Calculated properties

| compound | space group | case | functional | remark | result |
|---|---|---|---|---|---|
| clean Ni(111) | - | ordered monolayer of the amine C8H19N (R-NH2 → RNH2*, R = octyl), grafting density 5.5 molecules/nm², 2 per simulation cell | BEEF-vdW on rev-vdW-DF2 geometries | not checked against measurements; not every molecule is bonded to the surface | reaction energy per molecule (from the uncoated surface and the gas, negative if favourable) -0.94 eV |
| amorphous In-Zn mixed oxide with a molar In-to-Zn ratio of 2:1 | - | In atom (bonded to 6 O at 2.01 to 2.58 Å), non-defective cell, melt-quench realization 8 | LAK on r²SCAN geometries | such values missed their lab check, which had only other elements; a learned potential made the glass; the sign means little, as η is near 1 | quadrupole coupling C_Q of ¹¹⁵In -339 MHz |
| H–I bond cleavage in HI* on Si-terminated tetragonal MoSi2(112) precovered to 6.5 I per nm² | - | in-plane cell area 1.24 nm² | harmonic transition-state theory on optB88-vdW//rev-vdW-DF2 | the same calculation in rev-vdW-DF2 missed its lab check on clean surfaces' barriers; the surface itself rearranges; the layer rearranges into a lower form than its reference; the layer rearranges into a higher form than its reference, and a lower one may exist; the layer has a lower arrangement that the search missed | log10 of the backward rate constant in s⁻¹ (300 °C, per site at unit coverages) 7.2 |
| fully OH-covered Si-face 4H-SiC(0001) surface (one OH on each surface Si) | - | gain peak (mostly the O-H stretch of hydrogen-bonded OH bonded to Si; the 3rd highest in wavenumber of 3 such) in the infrared difference spectrum (after less before, reacting groups only, field normal to the surface, 20 cm-1 line width) of the step O-H* + HfCl4 → O-HfCl3* + HCl, in-plane cell area of 1.0 nm² | r²SCAN+rVV10 | an idealized termination; the product may have lower forms | harmonic wavenumber 3423 cm-1 |
| OH-terminated α-cristobalite SiO2(101) with 4.9 OH nm⁻² as single silanols | - | reaction OH* + AcOH → OAc* + H2O (surface group's replacement), in-plane supercell area of 1.63 nm² | transition-state theory on RPBE//r²SCAN+rVV10 | not checked against measurements | log10 of the rate of crossing the barrier in s⁻¹ (from the gas at 1 Torr, per free site, 100 °C) -16.5; log10 of the rate of crossing the barrier in s⁻¹ (from the gas at 1 Torr, per free site, 200 °C) -13.0; log10 of the rate of crossing the barrier in s⁻¹ (from the gas at 1 Torr, per free site, 300 °C) -10.6; log10 of the rate of crossing the barrier in s⁻¹ (from the gas at 1 Torr, per free site, 400 °C) -9.0; log10 of the rate constant of crossing the barrier in s⁻¹ (from the adsorbed state, 100 °C) -7.7; log10 of the rate constant of crossing the barrier in s⁻¹ (from the adsorbed state, 200 °C) -3.5 |
| gas-phase proton-transfer reaction TiCl4 + CH3CH2OH → Ti(CH3CH2O)Cl3 + HCl | - | - | transition-state theory with Eckart tunneling on PW6B95-D3(BJ)//ωB97X-D3(BJ) | the same calculation in ωB97M-V missed its lab check on rates | log10 of the rate constant in cm³ molecule⁻¹ s⁻¹ (100 °C, high-pressure limit) -16.7; log10 of the rate constant in cm³ molecule⁻¹ s⁻¹ (200 °C, high-pressure limit) -16.2; log10 of the rate constant in cm³ molecule⁻¹ s⁻¹ (300 °C, high-pressure limit) -15.9; log10 of the rate constant in cm³ molecule⁻¹ s⁻¹ (400 °C, high-pressure limit) -15.6 |
| amorphous Ga2O3 | - | O atom (bonded to 3 Ga; 3.86 Å from the defect) at interstitial H (charge +1; as a hydroxyl; nearest metals Ga at 2.4 Å, Ga at 2.5 Å, Ga at 2.5 Å, Ga at 2.6 Å and Ga at 3.0 Å) | HSE06 on r²SCAN geometries | such values missed their lab check; a learned potential made the glass; the sign means little, as η is near 1 | quadrupole coupling C_Q of ¹⁷O -5.09 MHz |
| clean W(110) | - | O atom (bonded to C, and to W of the surface) of intact adsorbed benzaldehyde, at a coverage of 0.88/nm² | PBEsol ΔSCF on r²SCAN+rVV10 geometries | not checked against measurements | core-level O 1s binding-energy shift (relative to O bonded to C in gaseous benzaldehyde, after adding the adsorbate-free surface's work function) -1.36 eV |
| PF3 adsorbed on Si-terminated IrSi(011) (axes b < a < c) with 16.5 Si per nm² adsorbed beforehand | - | in-plane cell area 1.57 nm² | rev-vdW-DF2 | - | net Bader charge on the adsorbate -0.08 e; work function change on adsorption 0.21 eV; highest harmonic wavenumber of the adsorbate 799 cm-1 |
| N vacancy with added F near the Al2SiO5/GaN(0001) interface | - | interface 2 (Al2SiO5 on N-polar GaN(000-1)), 0.8 Å into the GaN | DFT (r2SCAN) | one site in one model; one charge is only metastable; includes a wider rearrangement of the stack; the same calculation in HSE06 missed its lab check | transition level above valence band of GaN (+2/+1) 2.92 eV |
| amorphous In-Ga-Zn oxide (In:Ga:Zn = 3:1:2) | - | In atom (bonded to 5 O; 3.25 Å from the defect) at an O vacancy holding two H (charge +2; as one H on metal and a hydroxyl; the missing O was bonded to 1 In and 2 Zn; nearest metals Zn at 1.9 Å, Zn at 2.0 Å, In at 2.1 Å, In at 3.3 Å and Ga at 3.4 Å) | DFT (r2SCAN) | such values missed their lab check, which had only other elements; a learned potential made the glass | quadrupole coupling C_Q of ¹¹⁵In -181 MHz; field-gradient asymmetry η 0.45 |
| bare Nb(100) | - | recoil ejection of Nb from the surface, kick along the outward normal to the Nb atom, which has 9 Nb-Nb bonds to the surface and is outermost, 0.87 nm² cell at 0 K, one trajectory after a recoil of 7.7 eV | r²SCAN molecular dynamics | - | force pulling the Nb back (at 142.44 fs) 0.69 eV/Å; force pulling the Nb back (at 178.44 fs) 0.41 eV/Å; force pulling the Nb back (at 226.44 fs) 0.22 eV/Å |
| iridium oxide (IrO2) | P4_2/mnm | Zr diffusion via vacancies, substitutional on the Ir site, paired with V_Ir | optB86b-vdW on r²SCAN geometries | not checked against measurements; a structure wasn't relaxed in its final electronic state; activation energies built on it missed their lab check | migration barrier (along [001]) 4.74 eV; upper bound on the migration barrier (in all three dimensions) 4.74 eV; top of the highest hop in which the guest moves (above the lowest guest-vacancy pair) 2.60 eV |
| monoclinic hafnium oxide | - | substitutional Sc on the Hf site next to a Cu interstitial defect, overall spin moment 1 μB when the defect charge is +1, 0 μB when it is 0 | hybrid DFT (HSE06) | the host also self-traps holes; such energies were too low in their lab check | vertical emission energy if radiative (hole capture at charge 0) 1.15 eV; vertical photoionization energy (hole release from charge +1) 4.23 eV |
| NH-precovered Mo(110) (12.5 NH per nm²) with adsorbed H2 | - | in-plane cell area 1.12 nm² | rev-vdW-DF2 | this method missed its lab check on clean surfaces | adsorption energy (negative if bound) -0.10 eV |
| a-InGaZnO (In:Ga:Zn = 3:1:1) | - | O atom (bonded to 3 In and 1 Zn; 2.88 Å from the defect) at an O vacancy holding one H (charge -1; as H on metal; the missing O was bonded to 3 In and 1 Ga; nearest metals Ga at 1.6 Å, In at 1.8 Å, In at 2.3 Å, In at 2.7 Å and In at 3.4 Å) | DFT (r2SCAN) | such values missed their lab check; a learned potential made the glass; metals trap two of the electrons, and in HSE06 such forms are almost never as stable as charge +1 | quadrupole coupling C_Q of ¹⁷O 2.76 MHz; field-gradient asymmetry η 0.77 |
| corundum (alumina) | - | substitutional Co on the Al site, net spin moment: 0 μB for charge 0, 1 μB for charge -1, metastable defect configuration for charge -1 | hybrid DFT (HSE06) | a lower electronic state was found | mass-weighted displacement ΔQ between the charge states (0/-1) 1.41 amu^½ Å; largest displacement of an atom between the charge states (0/-1) 0.13 Å |
| Si–O bond cleavage by HF in the low-k organosilicate cluster model Si(CH3)F2-OSiH3 in aqueous solution | - | microsolvated by 3 extra waters, 1 mol/L etchant, associative route | r²SCAN-D4/SMD//B3LYP-D4 | this method missed its lab check | Gibbs energy of the reactant complex relative to the separated reactants (25 °C) 31.8 kJ/mol; Gibbs energy of the first transition state relative to the separated reactants (Si-F forms and 2 H transfers, 25 °C) 47.3 kJ/mol; Gibbs energy of the first intermediate relative to the separated reactants (adduct, 25 °C) 35.3 kJ/mol; Gibbs energy of the second transition state relative to the separated reactants (H transfer, 25 °C) 45.0 kJ/mol; Gibbs energy of the second intermediate relative to the separated reactants (adduct, 25 °C) 45.9 kJ/mol; Gibbs energy of the third transition state relative to the separated reactants (Si-O breaks, 25 °C) 48.7 kJ/mol |
| SiH2Cl2 on GaN(10-10) with each top-layer Ga capped by one F and each top-layer N by one H | - | molecularly adsorbed at 1.01 per nm² | r²SCAN+rVV10 | at best metastable, as a reacted form is lower in r2SCAN+rVV10 | deformation energy of the surface 0.01 eV; deformation energy of the adsorbate 0.01 eV; interaction energy of the deformed adsorbate and surface -0.56 eV; nonlocal dispersion term of the adsorption energy -0.29 eV; zero-point energy change on adsorption 0.02 eV; highest harmonic wavenumber of the adsorbate 2310 cm-1 |
| oxygen interstitial in the subsurface region of Cu(111) | - | O coverage 9.9 atoms/nm² (5 per cell), most weakly bound atom at its most stable site 2.15–4.3 Å below the surface, the rest staying adsorbed | RPBE on rescaled rev-vdW-DF2 geometries | the same calculation in rev-vdW-DF2 missed its lab check on pure metals; the layer reconstructs the surface, and other reconstructions may be lower; a whole plane shifted sideways, so it may depend on the slab's size; metastable, as a structure with a displaced host atom lies lower; reference state: metastable, as a structure with a displaced host atom lies over 1 eV lower | energy relative to O on the surface -0.44 eV |
| gallium phosphide (GaP) | F-43m | lattice P atom given an initial recoil energy, struck atom bonded to 4 Ga, 144 atoms per cell, 0 K, momentum transfer along [0.17 -1 0.01], 48° off the direction to a bonded atom, Ga lying 4.2 Å downrange at a lateral offset of 1.6 Å | r²SCAN molecular dynamics | not checked against measurements | energy stored in the relaxed damage (after a recoil of 17.2 eV) 7.84 eV |
| HfZrO4 | Pc | La on Zr's site next to Ta on Hf's site, polar orthorhombic phase, Hf and Zr in alternate (001) planes, charge +1, spin 1/2, about C1 symmetry, nucleus: Ta with 7 O at 1.93 to 2.24 Å, part of the defect, 5.12 Å from the atom with the most spin | PBEsol on HSE06 geometries | transition-metal guests' couplings missed their lab check; a lower, rearranged state exists; the isotropic part lacks core polarization | axial ¹⁸¹Ta hyperfine coupling b (A∥ = a + 2b) 0.18 MHz |
| monoclinic ZrO2 | P21/c | Al on Zr's site next to Ge on Zr's site, in its lowest form at each charge | DFT (r2SCAN) | not checked against measurements | lowest principal value of the elastic dipole (positive if it expands the crystal) (charge -1, Fermi level at the valence band top) -20.3 eV; middle principal value of the elastic dipole (positive if it expands the crystal) (charge -1, Fermi level at the valence band top) -7.9 eV; highest principal value of the elastic dipole (positive if it expands the crystal) (charge -1, Fermi level at the valence band top) 1.2 eV |
| β-Si3N4(0001) with NH2 at 6.0 × 10¹⁴ cm⁻² and NH at 6.0 × 10¹⁴ cm⁻² | - | reaction N-Ta(NMe2)4* + N2H4 → N-Ta(NMe2)3(NHNH2)* + HNMe2 (co-reactant's ligand exchange; following N-H* + Ta(NMe2)5 → N-Ta(NMe2)4* + HNMe2; the grafted Ta is bonded to one NH of the surface), in-plane supercell area of 1.50 nm² | HSE06-D3(BJ)//r²SCAN+rVV10 | - | lowest unoccupied level of the slab (after the step, with any gaseous product gone, relative to vacuum) -0.72 eV |
| amorphous In-Zn mixed oxide with a molar In-to-Zn ratio of 1:2 | - | In atom (bonded to 4 O; to 5 O without the defect; 2.13 Å from the defect) at an O vacancy (charge 0; the missing O was bonded to 2 In and 1 Zn; nearest metals In at 1.6 Å, Zn at 1.6 Å, In at 2.1 Å, Zn at 2.9 Å and Zn at 3.2 Å) | HSE06 on r²SCAN geometries | such values missed their lab check, which had only other elements; a learned potential made the glass | quadrupole coupling C_Q of ¹¹⁵In 250 MHz |
| extra rhodium atom in a borosilicate glass with four B to 15 Si atoms | - | charge q = 0, average of all cells | DFT (r2SCAN) | not checked against measurements; the glass is a bond-switching model | barrier to migrate 10 Å from its lowest site 1.06 eV |
| Hf(NMe2)4/Au(111) | - | molecularly adsorbed at 0.86 per nm² | r²SCAN+rVV10 | the real surface's reconstruction is left out | net Bader charge on the adsorbate 0.42 e; work function change on adsorption -1.52 eV |
| Fe substituting for Pd in freestanding pentagonal-structured monolayer PdSe2 | - | - | rev-vdW-DF2 | such values missed their lab check | transition level above valence band (+1/0) -0.17 eV; transition level below conduction band (+1/0) 1.56 eV; transition level relative to the vacuum level (+1/0) -5.77 eV; transition level above valence band (0/-1) 1.33 eV; transition level below conduction band (0/-1) 0.06 eV; transition level relative to the vacuum level (0/-1) -4.27 eV |
| Sc(acac)3 adsorbed on Al/Sc-terminated Al3Sc(111) precovered with 15.3 Al per nm² | - | 2.03 nm² cell, acac: acetylacetonate | RPBE//rev-vdW-DF2 | the same calculation in rev-vdW-DF2 missed its lab check on clean surfaces; the surface itself rearranges; an adsorbed state may be short-lived; it binds differently on the clean surface | change in adsorption energy from the clean surface (positive if weaker) -0.24 eV |
| the aqueous equilibrium [CuI(H2O)3] + I⁻ ⇌ [CuI2(H2O)2]⁻ + H2O | - | - | PBE0-D3(BJ)/SMD//B3LYP-D4 with 12 explicit outer waters | the same calculation in ωB97M-V/SMD missed its lab check; the method's mean absolute error on like measurements is 3.3 log units | log10 of the binding constant at 25 °C 2.3 |
| amorphous In-Zn oxide (In:Zn = 5:1) | - | O atom (bonded to 3 In and 1 Zn; 2.69 Å from the defect) at an O vacancy with one H 3.4 Å away (charge -1; as H on metal; the missing O was bonded to 3 In and 1 Zn; the metals nearest to the vacant site are In at 1.7 Å, In at 2.0 Å, In at 2.4 Å, In at 2.5 Å and Zn at 3.7 Å) | DFT (r2SCAN) | such values missed their lab check; a learned potential made the glass; the structure isn't a minimum in HSE06; it may ionize in a larger cell; metals trap two of the electrons, and in HSE06 such forms are almost never as stable as charge +1 | quadrupole coupling C_Q of ¹⁷O -1.80 MHz; field-gradient asymmetry η 0.78 |
| MgAl2O4 spinel | Fd-3m | Si on O's site | DD-RSH-CAM | the host's gap may be too wide | transition level above valence band (+1/0) 5.83 eV; transition level below conduction band (+1/0) 3.40 eV; transition level above valence band (0/-1) 6.79 eV; transition level below conduction band (0/-1) 2.44 eV; transition level above valence band (-1/-2) 7.28 eV; transition level below conduction band (-1/-2) 1.96 eV |